Simulation summary

Crystal, System, Functional, Base-10 logarithm of the forward reaction rate constant in s⁻¹ at 200 °C, Base-10 logarithm of the forward reaction rate constant in s⁻¹ at 300 °C, Base-10 logarithm of the forward reaction rate constant in s⁻¹ at 400 °C, log10 of the backward rate constant in site⁻¹ s⁻¹ at 300 °C and unit coverages
CH₃CH₂I* dissociation to CH₃CHI* + H* on F/Ir(111) with 11.6 F atoms/nm², A = 1.03 nm², harmonic transition-state theory on RPBE//rev-vdW-DF2, -0.5, 1.7, 3.2, 7.2